Q: What does PBEsol give for Mn2RhGa (F-43m) (remark: not the ground state; doubtful)?
A: The mean density of states in a window of roughly ±0.4 eV centred on EF is 1.121 states/eV per atom and the spin polarization ratio near the Fermi energy is -25.12 %.

Q: What does r²SCAN give for an O_N center in Sr2RhAuN (P4/mmm, No. 123) (sublattice concentration 1/6)?
A: The mean density of states in a window of roughly ±0.4 eV centred on EF is 0.375 states/eV per atom.

Task: estimate the PBEsol result for a v_Pd^× center (12-fold site) in CaYPd8B2 (P-31m, No. 162) (36-atom simulation cell).
Answer: mean density of states in a window of roughly ±0.4 eV centred on EF 0.315 states/eV per atom

Task: estimate the r²SCAN result for Au substituting for Ag (site 1 of 2) in TiAg3Zn12 (P4/mmm) (1 in 6).
Answer: mean density of states in a window of roughly ±0.4 eV centred on EF 0.286 states/eV per atom

Q: What does r²SCAN give for Fe5Ir4 (I4/mmm, No. 139) (remark: not the ground state)?
A: The mean density of states in a window of roughly ±0.4 eV centred on EF is 0.916 states/eV per atom, the spin polarization ratio near the Fermi energy is -6.23 %, the Voigt–Reuss–Hill shear modulus is 90.83 GPa, the modulus of elasticity (Hill average) is 240.4 GPa, the elastic constant C11 is 348.6 GPa and the elastic constant C12 is 131.7 GPa.

Q: What does PBEsol give for WInO4 (Pmmm, No. 47)?
A: The mean density of states in a window of roughly ±0.4 eV centred on EF is 0.271 states/eV per atom.

Q: What does r²SCAN+SOC give for an As_Sc^× center in ScAsTe (P4/nmm, No. 129) (24-atom simulation cell) (remark: doubtful)?
A: The mean density of states in a window of roughly ±0.4 eV centred on EF is 0.281 states/eV per atom.

Q: What does MS-B86bl give for a Pb_Hf center in Hf2GaN (R-3m, No. 166) (sublattice concentration 1/14)?
A: The mean density of states in a window of roughly ±0.4 eV centred on EF is 0.355 states/eV per atom.

Task: estimate the HSE12s result for Al substituting for Sn (site 1 of 3) in LaPtSn2 (P21/m) (1 in 16).
Answer: mean density of states in a window of roughly ±0.4 eV centred on EF 0.317 states/eV per atom

Task: estimate the r²SCAN+SOC result for a Rh_Al^× center in Ca2Rh3Al (R-3m, No. 166) (24-atom simulation cell).
Answer: mean density of states in a window of roughly ±0.4 eV centred on EF 0.648 states/eV per atom

Q: What does vdW-DF3-opt1 give for a Re_Cu center in L12 Au3Cu (sublattice concentration 1/8)?
A: The mean density of states in a window of roughly ±0.4 eV centred on EF is 0.457 states/eV per atom.

Q: What does r²SCAN+SOC give for Cd substituting for Ir in IrO2 (Pa-3) (12.5% Cd)?
A: The mean density of states in a window of roughly ±0.4 eV centred on EF is 0.551 states/eV per atom.

Q: What does r²SCAN give for dinickel boride (I4/mcm, No. 140)?
A: The mean density of states in a window of roughly ±0.4 eV centred on EF is 0.617 states/eV per atom.

Q: What does HSE06+D3(BJ) give for a Sb_W center (next to 6 S) in W3VS7Te (P1, No. 1) (sublattice concentration 1/6)?
A: The mean density of states in a window of roughly ±0.4 eV centred on EF is 0.150 states/eV per atom.

Q: What does PBEsol give for a Zn_Ga center (5-fold site) in Sr2Pd4AuGa3 (P-4m2, No. 115) (Zn doping level: 16.7%)?
A: The mean density of states in a window of roughly ±0.4 eV centred on EF is 0.444 states/eV per atom.

Q: What does HSE06 give for a neutral C interstitial in U3As4 (I-43d) (28-atom cell)?
A: The mean density of states in a window of roughly ±0.4 eV centred on EF is 0.200 states/eV per atom, the spin polarization ratio near the Fermi energy is 70.17 %, the total magnetization of the cell is 22 μ_B and the maximum spin magnetic moment on a single atom is 1.859 μ_B.